Calculated properties

Calculations on an O atom (bonded to 1 In, 1 Ga and 1 Zn; 3.07 Å from the defect) at interstitial H (charge +1; as a hydroxyl; nearest metals Zn at 2.5 Å, Zn at 2.6 Å, In at 2.7 Å, Zn at 2.9 Å and Zn at 3.0 Å) in amorphous InGaZnO$_{4}$ quenched at 3 K/ps with r2SCAN (remark: such values missed their lab check; a learned potential made the glass) yield a C_Q(¹⁷O) of 5.13 MHz and an electric field gradient asymmetry parameter of 0.50.